Simulation summary

- tetragonal AlPS4 (aluminum thiophosphate) (P-42c), scheme: MBD-FI, parts: chains: the tool for HSE06 with many-body dispersion HSE06 chain binding energy without vdW correction -11 meV/Å